VZn5 intermetallic [Cmmm] was studied in r2SCAN, where its Zn–Zn nearest-neighbor distance equals 2.58 angstrom and its V–Zn nearest-neighbor distance equals 2.68 angstrom. Within r2SCAN, Y4Al intermetallic [I4/m] is found to have an average Bader volume per Y atom of 27.7 Å³ and an average Bader volume per Al atom of 38.8 Å³. Within r2SCAN+rVV10, lithium thorium tin bromide (Li2ThSnBr8) [P-1] is found to have an occupation n_6d per Th atom of 2.1, an occupation n_5f per Th atom of 0.6, an occupied Th 5f band center relative to the valence band maximum of -1.88 eV, an occupation n_5s per Sn atom of 2.0, an occupied Sn 5s band center relative to the valence band maximum of -4.85 eV and an occupation n_5p per Sn atom of 1.4. LaY2In2 intermetallic [P4/mbm] was studied in r2SCAN, where its elastic constant C11 equals 94.5 GPa, its elastic constant C12 equals 35.3 GPa, its elastic constant C13 equals 35.0 GPa, its elastic constant C33 equals 74.2 GPa, its elastic constant C44 equals 33.2 GPa and its elastic constant C66 equals 24.5 GPa.